First-principles data

sodium antimonate in Fddd, no. 70 / DFT-HSE06 / theoretical band gap: 4.28 eV [lab value: NaSbO3 (ilmenite, R-3): band gap = 3.6 eV]